Computed values

crystal; method; base-10 logarithm of the contact resistivity in Ω·cm²
B for Si in plane 1 (site 5, with 1 Ti and 4 Si as neighbours) at a contact of amorphous Ti0.50Si0.50 on Si, wide sample 6; a tunnelling model on HSE06 with spin–orbit coupling; -8.71
Sb_Ge at the a-Ti0.50(Si,Ge)0.50/Si0.5Ge0.5 contact (plane 5, site 3, 2 Ge + 2 Si neighbours, sample 22); a tunnelling model on HSE06 with spin–orbit coupling; -9.49
Sb for Si in plane 1 (site 2, with 3 Co and 4 Si as neighbours) at a contact of amorphous Co0.50Si0.50 on Si, sample 1; a tunnelling model on HSE06 with spin–orbit coupling; -8.56
Sb substituting for Si in plane 1 (site 1, 4 Si neighbors) at the a-Ni0.50Si0.50/Si interface, sample 3; a tunnelling model on HSE06 with spin–orbit coupling; -8.97
Ga-doped a-Ti0.50(Si,Ge)0.50/Si0.5Ge0.5 contact sample 13 (dopant on Si site 1, plane 2, coordination: 1 Ge + 3 Si); a tunnelling model on HSE06 with spin–orbit coupling; -9.02
P for Si in the film (site 19, with 7 Ti and 2 Si as neighbours) at a contact of amorphous Ti0.50Si0.50 on Si, wide sample 5; a tunnelling model on HSE06 with spin–orbit coupling; -8.98
P_Ge at the a-Ti0.50(Si,Ge)0.50/Si0.5Ge0.5 contact (plane 2, site 3, 2 Ge + 2 Si neighbours, sample 9); a tunnelling model on HSE06 with spin–orbit coupling; -9.13
Sn_i in the a-Mo0.33Si0.67 layer of a contact to Si (site 1, coordination shell of 7 Si, sample #3); a tunnelling model on HSE06 with spin–orbit coupling; -8.70
Al for Ge in plane 3 (site 4, with 1 Ti, 1 Ge and 3 Si as neighbours) at a contact of amorphous Ti0.33(Si,Ge)0.67 on Si0.5Ge0.5, sample 4; a tunnelling model on HSE06 with spin–orbit coupling; -9.17
substitutional Ga on Si site 6 (2 Ti and 4 Si neighbours) in plane 2 of the a-Ti0.50Si0.50/Si contact (wide sample 3); a tunnelling model on HSE06 with spin–orbit coupling; -8.19
As_Si defect coordinated to 2 Mo and 3 Si at site 2 in plane 1 of Si/a-Mo0.33Si0.67 junction sample 1; a tunnelling model on HSE06 with spin–orbit coupling; -8.88
P_Ge at the a-Ni0.50(Si,Ge)0.50/Si0.5Ge0.5 contact (plane 3, site 2, 3 Ge + 1 Si neighbours, sample 3); a tunnelling model on HSE06 with spin–orbit coupling; -9.13
boron dopant occupying silicon site 4 (surrounded by 3 Ti, 1 Ge and 2 Si) in the film of an a-Ti0.50(Si,Ge)0.50-on-Si0.5Ge0.5 contact (wide sample 9); a tunnelling model on HSE06 with spin–orbit coupling; -9.02
P substituting for Ge in plane 2 (site 2, 4 Ge neighbors) at the a-Ti0.50Ge0.50/Ge interface, sample 1; a tunnelling model on HSE06 with spin–orbit coupling; -9.36
amorphous Ti0.62(Si,Ge)0.38 contact on Si0.5Ge0.5 (sample 3) with Sn in place of the plane-1 Si atom at site 1 (adjacent to 3 Ti, 2 Ge and 1 Si); a tunnelling model on HSE06 with spin–orbit coupling; -8.82
Se for Si in plane 4 (site 1, with 1 Ge and 3 Si as neighbours) at a contact of amorphous Ti0.33(Si,Ge)0.67 on Si0.5Ge0.5, sample 4; a tunnelling model on HSE06 with spin–orbit coupling; -9.39
Se substituting for Si in plane 1 (site 1, 4 Si neighbors) at the a-Ni0.50Si0.50/Si interface, sample 3; a tunnelling model on HSE06 with spin–orbit coupling; -9.27
Ge-site As impurity in an a-Ti0.50(Si,Ge)0.50 film contacting Si0.5Ge0.5 (site 3 of sample 11, coordination shell of 1 Ti and 3 Ge); a tunnelling model on HSE06 with spin–orbit coupling; -8.54
S substituting for Si in the film (site 1, 2 Ti and 4 Si neighbors) of the amorphous Ti0.50Si0.50/Si contact (wide sample 4); a tunnelling model on HSE06 with spin–orbit coupling; -9.18
S-doped Si0.5Ge0.5/a-Ti0.50(Si,Ge)0.50 junction (wide sample 3, dopant on Si site 3 in plane 1, next to 2 Ti + 2 Ge + 1 Si); a tunnelling model on HSE06 with spin–orbit coupling; -8.77
P_Si in the film at the a-Y0.33Si0.67/Si interface (sample 4, site 3, neighbors: 3 Y, 3 Si); a tunnelling model on r2SCAN (VASP, relaxed); -8.77
Al_Si in the film at the a-Ti0.62Si0.38/Si interface (sample 1, site 5, neighbors: 6 Ti, 2 Si); a tunnelling model on HSE06 with spin–orbit coupling; -8.56
P substituting for Si in plane 3 (site 1, 4 Si neighbors) at the a-Pt0.50Si0.50/Si interface, sample 2; a tunnelling model on HSE06 with spin–orbit coupling; -9.20
B_Si defect coordinated to 3 Co and 2 Si at site 3 in plane 1 of Si/a-Co0.50Si0.50 junction sample 4; a tunnelling model on r2SCAN (our DFT code, on VASP's structure); -9.20
P substituting for Si in plane 2 (site 2, 4 Si neighbors) at the a-Ni0.50Si0.50/Si interface, sample 2; a tunnelling model on HSE06 with spin–orbit coupling; -9.26
S_Si defect coordinated to 1 Co and 4 Si at site 4 in plane 2 of Si/a-Co0.50Si0.50 junction sample 2; a tunnelling model on r2SCAN (our DFT code, on VASP's structure); -9.36